Simulation summary

[PBE+D3] P-AuBr, +2.4% equibiaxial strain in (001): hole effective mass mh* harmonically averaged over directions = 0.702 mₑ, E(ε) − E(0) = 3.529 meV/atom, average in-plane stress (tensile positive) = 0.799 GPa
[GGA-PBE] rhombohedral MgAl (R-3m): atomic volume = 19.7 A^3/atom
[r²SCAN] tetragonal HfNbO₄ (P-4m2) (remark: doubtful: it includes the strain energy of another functional's geometry): E_f = -3.15 eV/atom
[MACE-MPA-0 (machine-learned potential)] tetragonal Ba₃HfPb₂O₉ (P4/mmm): incompressibility = 118 GPa
[rVV10] orthorhombic CdSn₅Se₆ (Cmm2): atomic volume = 28.9 A^3/atom
[SevenNet-0 (machine-learned potential)] rhombohedral CrFeO₃ (R3c): incompressibility = 151 GPa
[SevenNet-0 (machine-learned potential)] rhombohedral CdMg₄S₅ (R3m): lowest zone-center optical phonon frequency (negative if imaginary) = 41.66 cm⁻¹
[GGA-PBEsol] cubic RbPb₂O₆I (Fm-3m) (remark: doubtful): hole effective mass mh* harmonically averaged over directions = 2.684 mₑ